* Au1 Hf2 Pd1 (Fm-3m): r²SCAN (remark: doubtful) volume 18.8 Å³/atom
* Be1 Cd3 S2 Se2 (R3m), (10-10)-plane biaxial strain: +0.5%: r²SCAN (remark: doubtful) mean clamped-ion dielectric constant 5.831, mean long-wavelength refractive index 2.415
* Ga3AlAsSb3 (Pmm2): LDA volume 26.4 Å³/atom
* Cd2 Hg2 Se5 Zn1 (Cm), (001)-plane biaxial strain: +0.75%: r²SCAN volume 27.9 Å³/atom
* Ag1 Cl5 Na4 (R-3m): r2SCAN+D3(BJ)-ATM lowest Γ-point phonon frequency excluding acoustic modes (imaginary reported as negative) 49.34 cm⁻¹, mean clamped-ion dielectric constant 2.730, mean long-wavelength refractive index 1.652, ne − no -0.032
* In2Al3As5 (I-4m2): r²SCAN second-order elastic constant C33 100.9 GPa, second-order elastic constant C44 48.77 GPa, Poisson's ratio (Voigt–Reuss–Hill average) 0.268, empirical Vickers hardness estimate 5.695 GPa, polycrystalline longitudinal sound velocity 5.106 km s⁻¹, vt (polycrystal) 2.875 km s⁻¹
* At1 O6 Rb1 Sr2 (R-3): HISS+SOC volume 17.5 Å³/atom
* Ca1 Ga1 Ti1 Zn1 (F-43m): MACE-MPA-0 (machine-learned potential) polycrystalline longitudinal sound velocity 3.924 km s⁻¹, vt (polycrystal) 1.654 km s⁻¹, Debye temperature derived from elastic moduli 207.0 K
* Co1 Ir1 (Fddd): r²SCAN net magnetization 0.93 μB/atom
* Ga1 Nb1 (Cmcm), -1.5% equibiaxial strain in (010), other strain components zero: HSE06 calculated bandgap energy 0.00 eV
* Au2 Ge1 Sn1 Sr1 (Imm2): GGA-PBEsol lowest Γ-point phonon frequency excluding acoustic modes (imaginary reported as negative) 35.75 cm⁻¹
* Cd1 O5 Si1 Sn1 (C2/c), P = 4 GPa: r²SCAN volume 11.8 Å³/atom